Calculated properties

| Formula | Symmetry | Functional | net magnetization [μ_B/atom] |
|---|---|---|---|
| CsInSe2 | I4/mcm | r2SCAN+rVV10 | 0.00 |